Relaxed structures from a DFT study of a Si dangling bond (backed by two Si and one O) near the interface of HfO2 on Si(001)

They can include metastable forms and reference structures, such as a clean host or a free molecule. Learned potentials proposed many of the starting structures, and made any amorphous part.

A reaction's end (FH5Hf39O91Si104), relaxed in r2SCAN:
240
Lattice="10.8885 0 0 0 10.8885 0 -0.3885 -0.5417 31.6355" pbc="T T T"
O 6.77 9.795 0.09
O 1.4 9.43 0.201
O 1.31 4.224 0.274
Si 7.818 8.506 0.432
Si 0.201 10.538 0.438
Si 5.643 0.012 0.602
Si 2.464 3.076 0.559
Si 0.042 5.201 0.654
Si 7.647 3.139 0.84
Si 6.003 4.873 0.774
Si 2.42 8.313 0.777
Si 1.3 1.351 1.72
Si 9.458 9.52 1.81
Si 4.083 9.568 1.846
Si 4.085 4.081 1.931
Si 6.83 6.812 1.857
Si 9.437 4.058 2.022
Si 1.201 6.768 1.993
Si 6.739 1.406 2.09
Si 2.656 0.03 3.178
Si 10.835 2.625 3.225
Si 5.391 8.134 3.203
Si 8.169 -0.009 3.264
Si 2.69 5.453 3.264
Si 8.144 5.516 3.331
Si 10.738 8.17 3.279
Si 5.309 2.708 3.387
Si 9.486 1.334 4.648
Si 1.305 4.044 4.57
Si 6.724 4.12 4.636
Si 4.013 6.829 4.617
Si 6.75 9.506 4.57
Si 1.274 9.551 4.561
Si 3.953 1.326 4.668
Si 9.465 6.828 4.71
Si 5.37 -0.041 5.949
Si 2.62 8.178 5.941
Si -0.07 -0.024 5.992
Si 2.612 2.71 5.996
Si 8.087 2.715 5.958
Si -0.043 5.413 5.962
Si 5.349 5.457 5.992
Si 8.064 8.179 6
Si 6.712 1.342 7.316
Si 1.255 1.354 7.346
Si 3.984 4.077 7.343
Si 9.45 4.073 7.309
Si 1.285 6.793 7.331
Si 6.706 6.818 7.342
Si 3.99 9.511 7.309
Si 9.432 9.521 7.354
Si 8.081 5.438 8.649
Si 2.628 -0.016 8.657
Si 8.056 -0.014 8.704
Si 5.344 2.696 8.685
Si 10.779 2.714 8.687
Si 2.624 5.431 8.713
Si -0.107 8.136 8.69
Si 5.321 8.151 8.686
Si 3.951 1.335 10.038
Si 9.419 1.365 10.042
Si 6.72 4.091 10.002
Si 1.272 9.514 10.013
Si 1.24 4.061 10.065
Si 3.992 6.789 10.067
Si 9.415 6.769 10.052
Si 6.662 9.508 10.053
Si -0.082 -0.002 11.358
Si 5.277 -0.027 11.408
Si 2.593 2.683 11.418
Si 8.064 2.755 11.371
Si -0.12 5.416 11.431
Si 5.355 5.401 11.398
Si 7.995 8.094 11.385
Si 2.608 8.157 11.389
Si 6.619 1.439 12.649
Si 9.396 9.505 12.603
Si 3.979 4.042 12.746
Si 1.28 6.78 12.747
Si 1.233 1.331 12.811
Si 9.404 4.065 12.814
Si 6.664 6.733 12.826
Si 3.921 9.492 12.808
Si 8.017 0.046 13.819
Si -0.17 8.152 13.973
Si 2.676 5.417 14.111
Si 2.571 -0.029 14.207
Si -0.099 2.725 14.184
Si 5.301 2.698 14.153
Si 8.024 5.365 14.223
Si 5.246 8.082 14.154
Si 6.702 9.597 15.155
Si 9.256 1.324 15.311
Si 9.489 6.768 15.418
Si 1.144 9.423 15.443
Si 1.33 4.097 15.524
Si 3.979 1.309 15.577
Si 6.617 4.02 15.628
Si 3.943 6.729 15.652
Si 8.115 8.329 16.433
Si 10.332 10.594 16.55
Si 5.559 -0.021 16.749
Si 0.352 5.87 16.723
Si 1.999 7.62 16.668
Si 7.694 2.282 16.806
Si 2.914 2.961 16.898
Si 5.146 5.197 17.107
O 9.186 9.473 17.192
O 6.646 1.094 17.338
O 6.972 7.635 17.317
O 4.029 4.018 17.583
O 4.987 9.876 17.947
O 10.565 0.431 18.01
H 8.394 2.82 17.997
H 2.162 8.053 18.072
O -0.019 5.42 18.229
O 2.34 2.327 18.294
O 5.728 5.755 18.534
Hf 5.945 7.992 19.016
Hf 9.2 10.217 19.282
Hf 0.96 1.389 19.442
O 7.685 8.977 19.385
O 1.627 10.276 19.508
O 3.87 7.861 19.555
Hf 3.628 9.971 19.673
O 8.051 0.88 19.844
O 10.536 2.829 19.758
O 8.537 6.147 19.82
O 4.278 1.038 19.903
Hf 10.07 4.851 19.947
O 5.926 3 19.986
Hf 3.897 3.153 20.175
O 10.08 8.723 20.275
Hf 6.781 4.95 20.413
O 2.429 4.535 20.468
O 8.455 3.767 20.617
O 5.443 9.7 20.585
Hf 6.203 0.873 20.719
O 6.479 7.134 20.739
O 10.448 0.364 20.761
O 4.765 5.039 21.021
O 2.044 1.951 21.053
Hf 3.281 6.583 21.108
Hf 8.353 7.834 21.154
Hf 9.16 2 21.339
Hf 0.81 9.551 21.44
O 0.297 5.26 21.524
O 1.468 7.621 21.559
O 2.899 10.056 21.603
O 7.572 9.88 21.862
O 7.258 1.93 22.113
O 4.019 2.855 22.218
Hf 1.609 3.789 22.265
O 4.362 7.639 22.29
O 9.08 6.327 22.398
O 10.609 2.808 22.527
O 6.844 4.966 22.455
O 5.208 0.451 22.591
Hf 3.168 0.866 22.697
Hf 5.647 9.074 22.703
O 10.114 8.71 22.825
O 2.993 5.392 22.922
Hf 0.105 6.735 22.986
O 0.98 -0.297 23.24
Hf 4.989 4.5 23.209
O 7.363 7.955 23.24
O 9.142 0.766 23.375
O 1.98 2.228 23.653
Hf 8.561 9.741 23.69
Hf 6.737 1.482 24.021
O 0.802 5.008 24.037
Hf 7.755 6.003 24
Hf 0.146 1.46 24.055
O 6.084 3.278 24.331
O 1.585 7.665 24.319
O 3.224 -0.271 24.418
O 6.58 10.34 24.411
O 5.633 5.984 24.5
O 4.894 8.55 24.693
O 9.855 6.635 24.815
Hf 2.579 5.921 24.935
O 3.616 4.153 25.103
O 8.474 4.409 25.17
Hf 1.55 9.548 25.153
O 5.035 1.369 25.457
O 0.146 2.834 25.506
O 7.912 1.477 25.726
Hf 10.423 4.773 25.739
O 8.752 9.576 25.674
O 0.653 0.385 25.763
Hf 4.762 10.276 25.765
O 7.555 6.996 25.859
Hf 5.583 7.263 26.104
Hf 4.226 2.884 26.471
O 1.33 5.582 26.504
O 3.581 6.755 26.517
Hf 9.334 7.745 26.543
O 0.255 8.706 26.65
O 3.004 9.389 26.608
Hf 7.671 3.263 26.758
O 5.799 4.144 26.859
O 6.105 9.192 27.001
Hf 7.891 -0.163 27.267
Hf 0.333 1.803 27.335
O 9.646 3.346 27.318
O 2.339 2.683 27.359
O 9.82 5.962 27.485
O 4.316 0.423 27.798
O 9.703 0.454 27.853
O 7.007 1.703 27.973
Hf 2.153 6.566 28.087
O 5.954 6.755 28.163
O 8.822 8.867 28.188
O 1.29 0.217 28.508
Hf 2.931 9.915 28.498
O 4.6 2.94 28.72
O 7.711 4.342 28.674
Hf -0.214 9.698 28.694
Hf 5.726 4.831 28.809
O 3.534 5.279 28.791
O 1.543 8.409 28.878
Hf 9.919 4.574 29.006
O 6.858 -0.465 29.1
O 0.362 2.917 29.104
O 1.034 5.295 29.146
Hf 5.522 1.11 29.209
Hf 2.338 3.573 29.189
Hf 6.308 8.447 29.3
O 4.378 8.991 29.401
O 7.726 7.566 30.531
O 10.201 10.219 30.552
O 2.714 2.35 30.714
H 4.213 7.37 30.68
O 5.477 4.65 30.805
O 5.147 7.157 30.801
O 9.745 5.038 30.937
H 5.219 6.173 30.898
O 4.84 0.409 30.976
H 7.508 2.209 31.034
F 2.561 6.969 31.092

A reaction's end (FH5Hf39O91Si104), relaxed in r2SCAN:
240
Lattice="10.8885 0 0 0 10.8885 0 -0.3885 -0.5417 31.6355" pbc="T T T"
O 1.442 9.321 0.146
O 1.112 3.886 0.306
Si 7.751 8.329 0.412
Si 0.222 10.395 0.416
Si 2.393 2.865 0.503
Si 5.554 10.719 0.506
Si 0.027 5.059 0.649
Si 5.91 4.897 0.711
Si 2.537 8.227 0.66
Si 7.547 3.122 0.751
Si 1.268 1.196 1.742
Si 9.426 9.388 1.736
Si 4.037 3.95 1.827
Si 6.703 1.292 1.931
Si 1.274 6.657 1.864
Si 6.765 6.725 1.892
Si 4.045 9.497 1.893
Si 9.365 3.968 1.983
Si 10.786 2.529 3.182
Si 2.687 5.335 3.194
Si 10.759 8.034 3.173
Si 5.363 8.069 3.226
Si 2.63 10.829 3.213
Si 8.141 10.793 3.168
Si 5.287 2.594 3.283
Si 8.106 5.416 3.322
Si 1.279 3.959 4.514
Si 1.24 9.427 4.528
Si 6.746 9.447 4.542
Si 9.445 1.236 4.595
Si 3.951 1.259 4.643
Si 6.682 4.002 4.587
Si 3.982 6.714 4.586
Si 9.474 6.739 4.651
Si 8.063 2.625 5.92
Si -0.052 5.328 5.924
Si 2.598 8.074 5.913
Si 8.075 8.105 5.948
Si 5.362 10.781 5.927
Si 10.79 10.77 5.943
Si 2.598 2.643 5.956
Si 5.33 5.358 5.957
Si 1.238 1.272 7.294
Si 6.698 1.271 7.301
Si 3.962 4.003 7.323
Si 9.434 3.992 7.266
Si 1.267 6.707 7.311
Si 6.702 6.738 7.287
Si 3.975 9.429 7.268
Si 9.419 9.445 7.33
Si 2.617 -0.087 8.618
Si 10.772 2.641 8.647
Si 8.075 5.369 8.612
Si 5.319 8.077 8.644
Si 8.049 -0.082 8.683
Si 5.332 2.631 8.665
Si 2.613 5.362 8.698
Si 10.774 8.067 8.667
Si 3.938 1.268 10.01
Si 9.414 1.304 10.019
Si 1.227 3.992 10.04
Si 6.711 4.034 9.977
Si 3.988 6.73 10.041
Si 9.404 6.703 10.025
Si 6.651 9.441 10.025
Si 1.266 9.452 9.989
Si -0.082 -0.055 11.338
Si 8.063 2.703 11.35
Si 5.273 -0.084 11.385
Si 2.589 2.624 11.396
Si 5.353 5.35 11.379
Si -0.124 5.36 11.409
Si 7.992 8.038 11.361
Si 2.611 8.106 11.369
Si 6.617 1.389 12.63
Si 9.391 9.455 12.584
Si 3.975 3.991 12.725
Si 1.277 6.733 12.726
Si 1.233 1.281 12.797
Si 9.401 4.019 12.799
Si 6.662 6.687 12.809
Si 3.92 9.446 12.795
Si 8.018 0.001 13.807
Si -0.166 8.116 13.958
Si 5.304 2.66 14.139
Si 2.677 5.374 14.092
Si 5.254 8.044 14.143
Si 2.577 -0.068 14.2
Si -0.093 2.684 14.168
Si 8.027 5.33 14.21
Si 6.703 9.563 15.158
Si 9.262 1.287 15.294
Si 9.488 6.743 15.407
Si 1.145 9.391 15.438
Si 1.331 4.063 15.515
Si 3.984 1.281 15.573
Si 6.617 3.994 15.618
Si 3.944 6.692 15.634
Si 8.133 8.316 16.441
Si 10.345 10.577 16.558
Si 0.352 5.842 16.707
Si 2.004 7.586 16.657
Si 5.57 -0.037 16.752
Si 7.709 2.262 16.786
Si 2.923 2.942 16.895
Si 5.152 5.182 17.106
O 9.198 9.462 17.207
O 6.666 1.073 17.332
O 7.002 7.634 17.35
O 4.038 4 17.582
O 10.579 0.432 18.014
H 8.417 2.801 17.973
O 5.003 9.882 17.972
H 2.181 8.008 18.064
O -0.026 5.412 18.218
O 2.343 2.32 18.293
O 5.722 5.758 18.533
Hf 5.947 8.014 19.018
Hf 9.203 10.25 19.293
O 7.671 9.026 19.412
Hf 0.965 1.414 19.457
O 1.64 10.305 19.544
O 3.878 7.901 19.578
Hf 3.645 10.014 19.706
O 10.545 2.857 19.78
O 8.552 6.187 19.846
O 8.062 0.918 19.872
O 4.305 1.074 19.932
O 5.938 3.039 20.024
Hf 10.079 4.883 19.953
Hf 3.91 3.187 20.198
O 10.073 8.767 20.301
Hf 6.788 4.981 20.431
O 2.438 4.574 20.479
O 8.467 3.804 20.64
O 5.439 9.739 20.639
O 6.479 7.155 20.735
O 10.455 0.399 20.779
Hf 6.226 0.893 20.767
O 4.77 5.085 21.043
O 2.055 1.987 21.067
Hf 3.297 6.635 21.131
Hf 8.339 7.877 21.166
Hf 9.176 2.038 21.366
O 0.299 5.312 21.53
Hf 0.82 9.604 21.473
O 1.477 7.673 21.577
O 2.913 10.101 21.639
O 7.548 9.966 21.903
O 7.277 1.973 22.156
O 4.015 2.91 22.241
Hf 1.616 3.841 22.275
O 4.375 7.688 22.33
O 9.082 6.388 22.419
O 6.848 5.011 22.478
O 5.211 0.513 22.648
O -0.265 2.856 22.552
Hf 3.168 0.914 22.731
O 10.121 8.776 22.843
Hf 5.636 9.144 22.761
O 2.99 5.453 22.932
Hf 0.107 6.796 22.992
Hf 4.982 4.562 23.227
O 7.359 8.015 23.247
O 1.02 -0.234 23.275
O 9.18 0.809 23.393
O 1.993 2.287 23.673
Hf 8.569 9.8 23.712
O 0.804 5.077 24.041
Hf 7.762 6.055 24.014
Hf 0.166 1.513 24.088
Hf 6.734 1.547 24.059
O 1.578 7.761 24.342
O 6.048 3.328 24.355
O 3.262 -0.214 24.476
O 5.645 6.048 24.521
O 6.603 10.416 24.476
O 9.867 6.697 24.827
O 4.912 8.64 24.761
Hf 2.576 6.014 24.94
O 3.618 4.251 25.116
O 8.487 4.468 25.187
Hf 1.607 9.626 25.221
O 0.21 2.896 25.536
O 5.032 1.451 25.585
O 7.943 1.553 25.743
O 8.812 9.647 25.7
O 0.675 0.434 25.798
Hf 10.447 4.826 25.753
O 7.567 7.072 25.855
Hf 4.781 10.36 25.866
Hf 5.592 7.316 26.122
Hf 4.226 3.027 26.517
O 1.339 5.671 26.505
O 3.577 6.893 26.486
Hf 9.347 7.781 26.539
O 0.268 8.743 26.733
O 3.024 9.557 26.746
Hf 7.692 3.349 26.807
O 5.828 4.218 26.898
O 6.183 9.266 27.051
Hf 7.939 -0.042 27.252
O 9.69 3.394 27.328
Hf 0.416 1.886 27.369
O 2.4 2.708 27.42
O 9.82 6.015 27.48
O 9.757 0.482 27.871
O 4.471 0.37 27.96
O 7.043 1.766 27.991
Hf 2.207 6.617 28.103
O 6.036 6.831 28.178
O 8.746 8.849 28.236
O 1.35 0.233 28.529
O 3.598 5.276 28.596
O 7.753 4.392 28.681
Hf -0.143 9.723 28.666
Hf 3.013 10.022 28.681
O 4.669 2.982 28.854
Hf 5.762 4.935 28.871
O 1.652 8.5 28.924
Hf 9.965 4.624 29.012
O 0.407 2.988 29.12
O 1.051 5.384 29.141
O 6.966 -0.365 29.172
Hf 6.669 8.528 29.181
Hf 5.615 1.215 29.32
Hf 2.391 3.627 29.356
O 4.472 8.641 29.392
H 4.093 8.01 30.051
O 7.68 7.371 30.505
O 10.228 10.135 30.535
O 2.577 2.058 30.644
O 4.676 0.126 30.817
O 5.531 4.888 30.81
H 7.388 2.209 30.918
O 9.757 4.989 30.946
H 3.024 6.089 30.994
O 2.977 7.089 30.985
F 2.84 4.643 31.072
O 6.226 8.988 31.579

A reaction's end (FH5Hf39O91Si104), relaxed in r2SCAN:
240
Lattice="10.8885 0 0 0 10.8885 0 -0.3885 -0.5417 31.6355" pbc="T T T"
O 1.403 9.296 0.173
O 1.303 4.138 0.259
Si 7.765 8.375 0.336
Si 0.226 10.429 0.421
Si 2.484 3.011 0.482
Si 5.56 10.767 0.513
Si 6.015 4.684 0.678
Si 0.053 5.124 0.668
Si 7.693 3.001 0.844
Si 2.449 8.194 0.753
Si 1.331 1.26 1.667
Si 6.793 6.673 1.736
Si 9.423 9.409 1.727
Si 4.066 9.467 1.842
Si 4.093 3.98 1.891
Si 6.715 1.255 2.01
Si 9.458 3.954 2.015
Si 1.213 6.684 1.998
Si 5.402 8.016 3.146
Si 2.651 -0.054 3.158
Si -0.022 2.525 3.195
Si 2.703 5.351 3.24
Si 10.708 8.083 3.234
Si 8.155 10.762 3.209
Si 5.307 2.582 3.329
Si 8.122 5.424 3.266
Si 1.315 3.951 4.548
Si 6.75 9.396 4.53
Si 1.249 9.467 4.522
Si 3.954 1.233 4.645
Si 9.479 1.237 4.589
Si 6.713 4.019 4.577
Si 4.019 6.738 4.584
Si 9.441 6.736 4.663
Si 8.089 2.631 5.907
Si -0.05 5.331 5.919
Si 2.615 8.097 5.897
Si 5.374 10.752 5.913
Si 2.621 2.624 5.977
Si 5.353 5.364 5.954
Si 8.062 8.09 5.974
Si 10.807 10.785 5.959
Si 1.247 1.277 7.317
Si 6.714 1.264 7.276
Si 3.986 4.001 7.32
Si 9.445 3.994 7.271
Si 1.279 6.717 7.291
Si 6.701 6.733 7.313
Si 3.982 9.431 7.275
Si 9.427 9.445 7.326
Si 2.627 -0.086 8.629
Si 8.084 5.365 8.622
Si 8.057 -0.08 8.678
Si 5.352 2.624 8.656
Si 10.778 2.648 8.658
Si 2.622 5.365 8.682
Si -0.104 8.068 8.661
Si 5.318 8.078 8.657
Si 3.95 1.273 10.01
Si 9.417 1.306 10.02
Si 1.237 4.002 10.039
Si 6.72 4.027 9.98
Si 3.985 6.728 10.044
Si 9.415 6.706 10.024
Si 6.656 9.447 10.025
Si 1.27 9.451 9.991
Si -0.079 -0.054 11.338
Si 5.278 -0.08 11.387
Si 2.597 2.63 11.392
Si 8.068 2.702 11.356
Si 5.355 5.347 11.377
Si -0.117 5.366 11.411
Si 7.998 8.041 11.358
Si 2.61 8.105 11.373
Si 6.618 1.392 12.635
Si 9.393 9.458 12.584
Si 3.977 3.995 12.727
Si 1.277 6.738 12.733
Si 1.238 1.285 12.792
Si 9.405 4.023 12.799
Si 6.664 6.689 12.804
Si 3.921 9.449 12.794
Si 8.018 0.003 13.807
Si -0.168 8.121 13.963
Si 5.304 2.665 14.141
Si 2.677 5.377 14.094
Si 5.255 8.045 14.139
Si 2.577 -0.064 14.199
Si -0.089 2.688 14.165
Si 8.027 5.335 14.209
Si 6.7 9.566 15.155
Si 9.262 1.291 15.289
Si 9.483 6.749 15.41
Si 1.141 9.399 15.441
Si 1.328 4.069 15.515
Si 3.981 1.287 15.572
Si 6.616 4.002 15.62
Si 3.942 6.697 15.634
Si 8.124 8.321 16.444
Si 10.336 10.582 16.56
Si 5.567 -0.031 16.748
Si 0.347 5.849 16.709
Si 2.001 7.59 16.655
Si 7.71 2.267 16.782
Si 2.917 2.948 16.893
Si 5.147 5.188 17.108
O 9.187 9.469 17.206
O 6.67 1.075 17.323
O 6.988 7.638 17.346
O 4.033 4.004 17.579
O 10.558 0.445 18.013
H 8.419 2.802 17.969
O 4.995 9.89 17.965
H 2.177 8.01 18.063
O -0.033 5.424 18.221
O 2.329 2.33 18.288
O 5.71 5.766 18.537
Hf 5.935 8.022 19.018
Hf 9.177 10.273 19.293
O 7.655 9.036 19.403
Hf 0.944 1.433 19.454
O 1.626 10.324 19.532
O 3.867 7.918 19.566
Hf 3.633 10.031 19.698
O 10.521 2.872 19.767
O 8.536 6.196 19.839
O 8.036 0.94 19.882
O 4.292 1.091 19.924
O 5.925 3.054 20.03
Hf 10.064 4.896 19.955
Hf 3.896 3.202 20.195
O 10.057 8.785 20.287
Hf 6.775 4.992 20.443
O 2.425 4.589 20.468
O 8.452 3.818 20.647
O 5.425 9.754 20.632
O 6.468 7.165 20.74
O 10.434 0.416 20.773
Hf 6.201 0.913 20.783
O 4.756 5.103 21.046
O 2.035 2.003 21.062
Hf 3.277 6.654 21.12
Hf 8.329 7.896 21.162
Hf 9.146 2.051 21.37
O 0.289 5.325 21.531
Hf 0.804 9.619 21.458
O 1.457 7.687 21.562
O 2.896 10.112 21.627
O 7.543 9.975 21.885
O 7.247 1.995 22.186
O 3.991 2.927 22.236
Hf 1.606 3.853 22.268
O 4.357 7.704 22.317
O 9.068 6.395 22.407
O -0.278 2.874 22.531
O 6.836 4.978 22.497
O 5.181 0.52 22.642
Hf 3.143 0.919 22.73
O 10.106 8.786 22.828
Hf 5.625 9.156 22.753
O 2.965 5.484 22.917
Hf 0.089 6.814 22.985
Hf 4.949 4.585 23.223
O 7.353 8.027 23.233
O 1.004 -0.213 23.254
O 9.16 0.827 23.387
O 1.978 2.308 23.674
Hf 8.552 9.816 23.706
Hf 7.756 6.073 24.008
Hf 0.141 1.534 24.066
Hf 6.716 1.556 24.1
O 0.792 5.098 24.052
O 1.566 7.78 24.322
O 5.908 3.313 24.441
O 6.599 10.42 24.437
O 3.24 -0.198 24.473
O 5.657 6.057 24.503
O 4.904 8.63 24.747
O 9.861 6.72 24.828
Hf 2.545 6.042 24.929
O 3.594 4.313 25.07
O 8.461 4.492 25.2
Hf 1.575 9.643 25.205
O 0.119 2.918 25.503
O 5.07 1.384 25.587
O 8.782 9.69 25.693
O 0.648 0.462 25.774
O 7.912 1.597 25.771
Hf 10.424 4.867 25.753
O 7.578 7.098 25.842
Hf 4.746 10.322 25.871
Hf 5.608 7.302 26.122
Hf 4.317 3.05 26.385
O 1.338 5.671 26.538
O 3.577 6.87 26.497
Hf 9.331 7.85 26.557
O 0.273 8.776 26.684
O 2.992 9.517 26.722
Hf 7.7 3.396 26.853
O 5.852 4.324 26.914
O 6.151 9.255 27.042
Hf 7.916 -0.033 27.304
Hf 0.377 1.898 27.326
O 2.373 2.755 27.257
O 9.686 3.467 27.346
O 9.858 6.081 27.516
O 9.729 0.568 27.874
O 4.413 0.401 27.951
O 7.034 1.834 28.041
Hf 2.207 6.699 28.069
O 6.016 6.835 28.137
O 8.821 8.977 28.198
O 1.335 0.294 28.516
O 4.558 3.004 28.561
O 7.767 4.47 28.717
O 3.581 5.35 28.731
Hf -0.161 9.783 28.665
Hf 3.011 9.987 28.663
Hf 5.732 4.959 28.909
O 1.561 8.495 28.919
Hf 9.968 4.694 29.022
O 6.86 -0.337 29.135
O 0.445 3.053 29.059
Hf 2.432 3.619 29.099
Hf 6.342 8.563 29.218
Hf 5.545 1.295 29.293
O 1.144 5.44 29.266
O 4.371 8.747 29.352
O 7.647 7.46 30.425
O 10.247 10.191 30.546
O 2.756 2.368 30.631
H 2.065 6.188 30.633
F 5.056 6.558 30.612
O 5.518 4.029 30.691
H 4.046 6.668 30.761
O 4.704 0.252 30.877
H 7.573 2.066 31.041
O 9.774 5.049 30.969
O 2.714 6.773 31.099
O 6.229 9.052 31.585

A reaction's end (FH5Hf39O91Si104), relaxed in r2SCAN:
240
Lattice="10.8885 0 0 0 10.8885 0 -0.3885 -0.5417 31.6355" pbc="T T T"
O 1.32 4.188 0.251
O 1.371 9.396 0.276
Si 7.694 8.364 0.374
Si 0.181 10.495 0.421
Si 2.463 3.032 0.532
O 4.146 6.905 0.511
Si 5.512 10.771 0.516
Si 2.466 8.204 0.598
Si 0.058 5.17 0.65
Si 7.644 3.064 0.785
Si 6.041 4.821 0.76
H 4.132 6.162 1.146
Si 1.274 1.316 1.697
Si 9.383 9.445 1.711
Si 3.989 9.515 1.821
Si 4.092 3.989 1.93
Si 1.232 6.742 1.936
Si 6.807 6.738 1.898
Si 6.69 1.303 1.964
Si 9.432 4.007 1.978
Si 2.625 0.005 3.158
Si 10.818 2.585 3.2
Si 2.674 5.4 3.247
Si 5.355 8.112 3.189
Si 10.72 8.128 3.195
Si 8.125 10.813 3.188
Si 5.33 2.617 3.348
Si 8.164 5.458 3.322
Si 1.237 9.511 4.514
Si 6.729 9.468 4.547
Si 3.943 1.278 4.645
Si 9.45 1.276 4.588
Si 1.286 3.999 4.552
Si 6.722 4.06 4.601
Si 3.994 6.784 4.597
Si 9.483 6.794 4.674
Si 5.358 -0.079 5.934
Si 8.08 2.664 5.929
Si -0.044 5.381 5.946
Si 2.593 8.142 5.906
Si 10.79 -0.065 5.951
Si 2.608 2.672 5.972
Si 5.342 5.408 5.957
Si 8.061 8.138 5.962
Si 1.238 1.314 7.309
Si 6.702 1.307 7.298
Si 3.976 4.042 7.322
Si 9.442 4.033 7.28
Si 1.278 6.762 7.316
Si 6.701 6.776 7.306
Si 3.971 9.47 7.281
Si 9.417 9.485 7.328
Si 2.615 -0.048 8.631
Si 8.075 5.404 8.624
Si 8.049 -0.046 8.686
Si 5.338 2.667 8.667
Si 10.775 2.682 8.661
Si 2.622 5.402 8.696
Si 5.314 8.114 8.655
Si 10.772 8.108 8.671
Si 3.94 1.306 10.015
Si 9.414 1.338 10.023
Si 1.234 4.033 10.044
Si 6.713 4.065 9.985
Si 9.407 6.739 10.03
Si 1.263 9.487 9.997
Si 6.651 9.476 10.03
Si 3.989 6.762 10.051
Si -0.085 -0.024 11.345
Si 5.271 -0.052 11.389
Si 2.59 2.659 11.401
Si 8.062 2.732 11.356
Si -0.123 5.393 11.414
Si 5.353 5.378 11.386
Si 2.606 8.135 11.374
Si 7.99 8.07 11.366
Si 6.616 1.417 12.634
Si 9.39 9.483 12.589
Si 3.974 4.021 12.733
Si 1.276 6.761 12.733
Si 1.232 1.312 12.8
Si 9.401 4.047 12.802
Si 6.662 6.715 12.814
Si 3.917 9.474 12.797
Si 8.015 0.028 13.81
Si -0.171 8.139 13.964
Si 5.301 2.684 14.143
Si 2.674 5.401 14.099
Si 5.249 8.068 14.145
Si 2.572 -0.043 14.201
Si -0.096 2.711 14.173
Si 8.025 5.354 14.214
Si 6.701 9.585 15.155
Si 9.258 1.31 15.299
Si 9.487 6.761 15.414
Si 1.141 9.414 15.439
Si 1.328 4.087 15.519
Si 3.981 1.301 15.573
Si 6.616 4.014 15.62
Si 3.942 6.716 15.641
Si 8.122 8.33 16.439
Si 10.335 10.592 16.558
Si 0.351 5.862 16.72
Si 2 7.609 16.662
Si 5.565 -0.022 16.75
Si 7.703 2.28 16.792
Si 2.918 2.959 16.895
Si 5.15 5.197 17.108
O 9.189 9.475 17.203
O 6.658 1.091 17.332
O 6.985 7.643 17.336
O 4.035 4.015 17.579
O 10.568 0.44 18.014
H 8.407 2.818 17.98
O 4.998 9.887 17.959
H 2.174 8.038 18.066
O -0.023 5.426 18.23
O 2.338 2.334 18.291
O 5.725 5.763 18.535
Hf 5.946 8.012 19.022
Hf 9.198 10.248 19.294
O 7.678 9.011 19.403
Hf 0.961 1.416 19.452
O 1.635 10.306 19.526
O 3.877 7.896 19.567
Hf 3.64 10.008 19.69
O 10.536 2.856 19.767
O 8.547 6.175 19.841
O 8.054 0.913 19.872
O 4.294 1.072 19.916
O 5.934 3.031 20.018
Hf 10.08 4.878 19.962
Hf 3.902 3.185 20.19
O 10.073 8.761 20.299
Hf 6.788 4.974 20.435
O 2.437 4.573 20.476
O 8.465 3.797 20.642
O 5.444 9.735 20.616
O 6.481 7.149 20.74
O 10.452 0.396 20.771
Hf 6.211 0.902 20.756
O 4.77 5.078 21.039
O 2.049 1.986 21.059
Hf 3.288 6.628 21.125
Hf 8.344 7.866 21.165
Hf 9.168 2.029 21.365
O 0.304 5.301 21.54
Hf 0.819 9.596 21.459
O 1.473 7.664 21.567
O 2.91 10.087 21.618
O 7.561 9.934 21.889
O 7.267 1.966 22.16
O 4.007 2.903 22.23
Hf 1.626 3.836 22.28
O 4.374 7.68 22.313
O 9.089 6.375 22.413
O -0.264 2.853 22.536
O 6.851 4.976 22.485
O 5.203 0.502 22.619
Hf 3.161 0.897 22.718
Hf 5.642 9.126 22.742
O 2.99 5.454 22.933
O 10.133 8.765 22.852
Hf 0.114 6.784 22.998
O 1.021 -0.231 23.247
Hf 4.971 4.556 23.217
O 7.364 7.994 23.243
O 9.177 0.793 23.382
O 1.997 2.279 23.669
Hf 8.569 9.783 23.704
Hf 7.773 6.04 24.013
Hf 0.16 1.514 24.069
Hf 6.719 1.52 24.062
O 0.818 5.071 24.061
O 1.602 7.738 24.324
O 3.264 -0.239 24.444
O 5.977 3.29 24.392
O 6.577 10.382 24.436
O 5.658 6.017 24.511
O 4.904 8.574 24.746
O 9.87 6.683 24.83
Hf 2.575 6.012 24.969
O 3.61 4.25 25.093
O 8.493 4.448 25.186
Hf 1.58 9.604 25.192
O 0.183 2.897 25.513
O 5.052 1.377 25.553
O 7.929 1.538 25.732
O 8.74 9.63 25.692
O 0.683 0.444 25.768
Hf 10.456 4.838 25.763
Hf 4.761 10.293 25.831
O 7.576 7.042 25.861
Hf 5.604 7.264 26.124
Hf 4.305 3 26.423
O 1.348 5.689 26.545
O 3.603 6.8 26.566
Hf 9.342 7.792 26.561
O 0.235 8.786 26.617
O 3.008 9.477 26.688
Hf 7.719 3.317 26.798
O 5.861 4.232 26.884
O 6.136 9.199 27.051
Hf 7.932 -0.099 27.281
Hf 0.398 1.854 27.331
O 2.414 2.731 27.333
O 9.697 3.395 27.327
O 9.819 6.011 27.507
O 9.741 0.525 27.836
O 4.416 0.355 27.905
O 7.038 1.744 27.987
Hf 2.239 6.629 28.184
O 5.996 6.764 28.17
O 8.836 8.923 28.207
O 1.365 0.26 28.506
Hf 3.007 9.927 28.63
O 4.649 2.974 28.708
O 7.762 4.347 28.718
Hf -0.163 9.763 28.658
O 1.523 8.506 28.806
Hf 5.792 4.885 28.876
O 3.591 5.305 28.872
Hf 9.975 4.603 29.013
O 6.893 -0.408 29.14
O 0.419 2.927 29.107
O 1.076 5.289 29.108
Hf 2.396 3.584 29.174
Hf 6.315 8.525 29.207
Hf 5.564 1.186 29.252
O 4.341 8.627 29.36
O 7.483 7.36 30.468
O 10.232 10.222 30.527
O 2.762 2.349 30.702
F 2.172 7.129 30.685
O 4.674 0.196 30.828
O 5.469 4.698 30.832
O 9.774 5.055 30.941
H 7.476 2.172 30.957
H 3.947 5.965 31.278
O 6.176 9.042 31.61
